Q: What does DFT-PBEsol give for WMoSi2C4 (P3m1)?
A: The electronic DOS in a window of about ±0.2 eV centered on the Fermi energy is 0.391 states/eV per atom.

Task: estimate the DFT (r2SCAN) result for In6As5N (P31m) (+1% biaxial strain in (10-10), no Poisson relaxation).
Answer: theoretical band gap 0.0 eV

Q: What does DFT-PBEsol give for Cs2NiF5 (P4/mmm) (-1.2% uniaxial strain along [001])?
A: The magnetic moment per atom is 0.0 μB/atom.

Task: estimate the MS1 result for SrAg3Ga2 (P6/mmm) (at the lattice parameters of SrPt3Ga2).
Answer: electronic DOS in a window of about ±0.2 eV centered on the Fermi energy 0.477 states/eV per atom